{"formula": "orthorhombic Bi1 In1 N2 Sc4", "sg": "Amm2, orthorhombic", "xc": "r²SCAN", "electronic density of states near the Fermi level (within about 0.4 eV) [states/eV per atom]": 0.460}
{"formula": "monoclinic Cd3 S1 Se2 Te3 Zn3", "sg": "Cm, monoclinic", "xc": "Stillinger-Weber (force field)", "incompressibility [GPa]": 60}
{"formula": "Mg2Cd3STe4", "sg": "Cm", "case": "Cu substituting for Cd (site 1 of 3), 1 in 9", "xc": "r2SCAN+rVV10", "remark": "doubtful: the moment doesn't fit the electron count, so bands are partly filled on this k-mesh", "net μ_spin per cell [Bohr magnetons]": 0.502, "maximum local spin moment [Bohr magnetons]": 0.140}
{"formula": "rhombohedral Au3 Ba2(11-20) surface", "sg": "R-3m, rhombohedral", "case": "thickness t = 11.9 Å", "xc": "r2SCAN+SOC", "electronic density of states near the Fermi level (within about 0.2 eV) [states/eV per atom]": 0.510}